| crystal | symmetry | case | functional | result |
|---|---|---|---|---|
| NbSn2 | No. 70 | - | r2SCAN meta-GGA | compression modulus 104 GPa |
| Sc2Te3 | R-3 | - | EV93 | electron band mass 0.97 m₀ |
| RuPt9Pd2 | No. 123 | copper atom occupying a platinum lattice site (site 1 of 4), on 1 of 18 sublattice sites | DFT (PBEsol) | substitutional energy -0.05 eV |
| Ti8C5 | R-3m | Zr substituting for Ti (4-fold site), 12.5% Zr | TPSS | DOS within ~0.4 eV of E_F 0.520 states/eV per atom |
| NiIn2GeO6 | R3 | - | HISS | calculated largest E_g near the Fermi energy 4.178 eV; calculated HOMO-LUMO gap 4.178 eV; max. atomic spin moment m_s 1.772 μB |
| Rb2AgNbS4(100) surface | No. 70 | slab thickness = 7.3 Å | DFT (PBEsol) | electron work function 3.86 eV |
| Zn3Mo2O9 | No. 11 | bismuth atom occupying a zinc lattice site (site 2 of 3), on 1 of 6 sublattice sites | LDA+U | total spin magnetic moment of the cell 0.999 μB |
| YPtAg2 | No. 139 | neutral platinum-on-yttrium antisite, 36-atom cell, μ_i = μ_i(pure element) | r2SCAN meta-GGA | formation energy 2.96 eV |